Calculated properties

Formula	Case	Theory	Remark	⁷¹Ga C_Q [MHz]
InGaZnO4 quenched into the amorphous state at 270 K ps⁻¹	Ga atom (bonded to 4 O; to 5 O without the defect; 2.07 Å from the defect) at an O vacancy (charge +2; the missing O was bonded to 2 Ga and 1 Zn; nearest metals Ga at 2.1 Å, Ga at 2.7 Å, Zn at 2.7 Å, Ga at 3.4 Å and Zn at 3.9 Å)	LAK on r2SCAN geometries	such values missed their lab check; a learned potential made the glass	10.4